{"formula": "triclinic SrY2Si3O10", "sg": "P-1", "xc": "r²SCAN", "Vzz(Sr) [×10²¹ V/m²]": -7.41, "EFG asymmetry parameter η at the Sr site": 0.57, "magnitude of e²qQ/h at the Sr site [MHz]": 54.6, "highest ν_NQR(Sr) [MHz]": 8.86}
{"formula": "LaY5N6", "sg": "C2/m", "xc": "r²SCAN", "me* (DOS) [m_0]": 0.57, "CB effective density of states at 300 K [cm⁻³]": 1.1e+19, "splitting between the lowest and second-lowest conduction bands [eV]": 1.27, "hole mass [m_0]": 0.58, "mdh* [m_0]": 1.2, "NV (300 K) [cm⁻³]": 3.4e+19}
{"formula": "tetragonal LaPdGe3", "sg": "I4mm", "xc": "r²SCAN", "average Bader charge of La [e]": 1.59, "average Bader charge of Pd [e]": -0.80, "average Bader charge of Ge [e]": -0.26}
{"formula": "trigonal HgInSBr", "sg": "P3m1", "xc": "r²SCAN+rVV10 shifted to the HSE06 gap", "refractive index for 589 nm light polarised normal to the c axis": 2.54, "refractive index n in the crystallographic c direction at λ = 589 nm": 3.07}
{"formula": "orthorhombic MgGaAl14", "sg": "Amm2", "xc": "r²SCAN", "width of the energy range where the principal components of Re ε differ in sign [eV]": 0.00, "mean interband ε″ (800–2500 nm)": 99}
{"formula": "cubic TaMnCoAl", "sg": "F-43m", "xc": "r²SCAN", "E_hull [meV atom⁻¹]": 59, "atomization energy per atom [eV atom⁻¹]": 5.19, "mass density [g/cm³]": 10.42, "formation energy per atom including spin-orbit coupling [eV atom⁻¹]": -0.315}
{"formula": "orthorhombic Ba3CaSn2", "sg": "Ibam", "xc": "HSE06", "calculated smallest valence-to-conduction band separation at the same k-point [eV]": 0.45, "calculated band gap including spin-orbit coupling [eV]": 0.38, "calculated direct gap Eg,dir with spin-orbit coupling included [eV]": 0.38}
{"formula": "Ca3CoAl4O10", "sg": "Pca21", "xc": "r²SCAN+U", "bulk modulus B [GPa]": 101}
{"formula": "monoclinic Ta2IrS6", "sg": "C2/m", "xc": "r²SCAN+rVV10", "bulk modulus B [GPa]": 46}
{"formula": "Co2MoAl", "sg": "P4/mmm", "xc": "r²SCAN", "Vzz(Co) [×10²¹ V/m²]": 0.89, "EFG asymmetry parameter η at the Co site": 0.00, "magnitude of e²qQ/h at the Co site [MHz]": 9.05, "highest ν_NQR(Co) [MHz]": 1.94, "Vzz(Mo) [×10²¹ V/m²]": 2.79, "EFG asymmetry parameter η at the Mo site": 0.00}
{"formula": "AgOsOCl4", "sg": "P-1", "xc": "r²SCAN+rVV10", "mean Ag Bader volume [Å^3]": 18.4, "mean Os Bader volume [Å^3]": 12.4, "mean O Bader volume [Å^3]": 11.6, "mean Cl Bader volume [Å^3]": 27.3}
{"formula": "hexagonal HfAgSi", "sg": "P-6m2", "xc": "r²SCAN", "absorption cross section per unit volume of a small sphere in water from 400 to 700 nm [μm²/μm³]": 12, "absorption cross section per unit volume of a small sphere in water from 700 to 1350 nm [μm²/μm³]": 3.6}